Ge₂Bi₃SbSe₈ (#6)
functional: HSE03
remark: doubtful: it includes the strain energy of another functional's geometry
GeBi₂Se₄–GeSb₂Se₄ mixing energy (R3m endmembers as reference): 0.816 meV per atom

GeBiSbSe₄ (#6)
functional: SCAN+rVV10
remark: doubtful: it includes the strain energy of another functional's geometry
GeBi₂Se₄–GeSb₂Se₄ mixing energy (R3m endmembers as reference): 0.650 meV per atom